Crystal; Symmetry; Functional; Result
Ag2 Br6 Na1 Zn1; C2/c, no. 15; r2SCAN+rVV10; "μ0M 0.042 T; spin polarization at the Fermi level -77 %"
Ag1 Ni1 Te4; P2/m, no. 10; r2SCAN+rVV10; "4d-projected local density of states at the Fermi level per eV per silver atom 0.14; 3d-projected local density of states at the Fermi level per eV per nickel atom 0.47; 5s-projected local density of states at the Fermi level per eV per tellurium atom 0.021; 5p-projected local density of states at the Fermi level per eV per tellurium atom 0.52"
Sb2CNH3F14; P2_1/m, no. 11; r2SCAN+rVV10; cell volume per atom 12 Å³/atom
Br1 In1; I4_1/amd, no. 141; r2SCAN+rVV10; "absolute value of the nuclear quadrupole coupling constant of bromine 3.79 MHz; max. NQR freq. (Br) 1.94 MHz"
CuInSeS; Cc; r2SCAN shifted to the HSE06 gap; "refractive index n for 589 nm light polarised normal to (001) 2.98; refractive index n along [010] at λ = 589 nm 3.04; refractive index for 589 nm light polarised parallel to the a-axis 3.04"
C22H4F10N4O2; P-1, no. 2; r2SCAN+rVV10; "hole effective mass at 20° from [111] 0.68 m_e; hole effective mass at 9° from [11−1] 3.4 m_e; hole effective mass at 7° from [1−10] 41 m_e"
Al2 Fe1 Ir1; I4/mmm, no. 139; r²SCAN; total spin moment M_spin with spin–orbit coupling (SOC) 0.86 μB per formula unit
Ba1 O9 Pu2 Rb3; Cm, no. 8; r2SCAN+U; "average atomic basin volume of rubidium from Bader analysis 24.6 Å3; average atomic basin volume of barium from Bader analysis 23.4 Å3; average atomic basin volume of plutonium from Bader analysis 13.8 Å3; average atomic basin volume of oxygen from Bader analysis 15.7 Å3"
Ge1 Nd1 Si1; Imma, no. 74; r²SCAN; "average atomic basin volume of neodymium from Bader analysis 20.6 Å3; average atomic basin volume of germanium from Bader analysis 23.6 Å3; average atomic basin volume of silicon from Bader analysis 21.3 Å3"
Bi2 Li3 Tb1; P-3m1, no. 164; r²SCAN; "occupation n_5d per Tb atom 2.0; occupation n_6s per Bi atom 1.7; normalized first moment of the occupied Bi 6s projected density of states about EF -11.19 eV; occupation n_6p per Bi atom 4.4; normalized first moment of the occupied Bi 6p projected density of states about EF -2.67 eV"
S2 Se4 Ta1 W2; R3m, no. 160; r2SCAN+rVV10; "average QTAIM charge of Ta 1.85 e; average QTAIM charge of W 1.18 e; average QTAIM charge of Se -0.57 e; average QTAIM charge of S -0.95 e"
LuHPo; P-6m2; r²SCAN; "m*_DOS (electrons) 1.1 m_e; conduction band effective density of states Nc at 300 K 2.7e+19 per cm³; energy separation to the next conduction band 1.40 eV; mh* 0.24 m_e; hole density-of-states effective mass 0.27 m_e; effective density of states in the valence band at 300 K 3.6e+18 per cm³"
Ca1 P3 Pd10; Fm-3m, no. 225; r²SCAN; "average atomic basin volume of calcium from Bader analysis 12.6 Å3; average atomic basin volume of palladium from Bader analysis 17.1 Å3; average atomic basin volume of phosphorus from Bader analysis 12.4 Å3"
F6 Fe1 Sn1 Zn1; C2, no. 5; r2SCAN+U shifted to the HSE06 gap; "refractive index n along [010] at λ = 589 nm 1.71; n (λ = 589 nm, E at 38° to c) 1.72; index of refraction at 37° to the a-axis for a wavelength of 589 nm 1.72"
Cu2 Rh1 Zn6; C2/m, no. 12; r²SCAN; "dNN(Zn–Zn) 2.58 Å; Cu–Zn nearest-neighbor distance 2.59 Å; Rh–Zn nearest-neighbor distance 2.59 Å"
Al2 Ga4 Y3; C2/m, no. 12; r²SCAN; elastic stiffness C46 -3.8 GPa
Co1 Pt3; Pmm2, no. 25; r²SCAN; "reflectivity for light of wavelength 450 nm 63 %; reflectivity for light of wavelength 550 nm 68 %; reflectivity for light of wavelength 633 nm 70 %; reflectivity for light of wavelength 650 nm 70 %"
O6 Sr2 Ti1 W1; P-1, no. 2; r2SCAN+U; "hole effective mass at 7° from [1−10] 2.3 m_e; mh at 4° to the (001) plane normal 3.1 m_e; hole effective mass at 8° from [110] 4.0 m_e"
YbRhCu; Imma; r²SCAN; "dNN(Cu–Cu) 2.48 Å; Rh–Cu nearest-neighbor distance 2.61 Å; Yb–Rh nearest-neighbor distance 2.97 Å"
CsTl(SeH)2; I4/m; r2SCAN+rVV10; "electron eff. mass (ab plane) 0.30 m_e; electron mass parallel to the c-axis 0.29 m_e"
Ba6 Bi1 Br3 Se2; C2/m, no. 12; r2SCAN+rVV10; "average QTAIM charge of Ba 1.29 e; average QTAIM charge of Bi -1.85 e; average QTAIM charge of Se -1.54 e; average QTAIM charge of Br -0.94 e"
Ge3 Sn1 Te4; Pmn2_1, no. 31; GW (G0W0 from r2SCAN); theoretical bandgap energy 0.8 eV
CuIn2AsTe2; I-4m2; r2SCAN+rVV10; "Pugh's ratio B/G 2.31; vl 3.82 km s⁻¹; shear wave velocity 2.00 km s⁻¹; mean sound velocity vm 2.24 km s⁻¹; Debye temperature (ΘD) 216 K; theoretical minimum κL 0.46 W/m·K"
Ca2 Ga3 Pd1; Fmmm, no. 69; r²SCAN; "3d-projected local density of states at the Fermi level per eV per calcium atom 0.33; 4d-projected local density of states at the Fermi level per eV per palladium atom 0.27; 4s-projected local density of states at the Fermi level per eV per gallium atom 0.030; 4p-projected local density of states at the Fermi level per eV per gallium atom 0.51"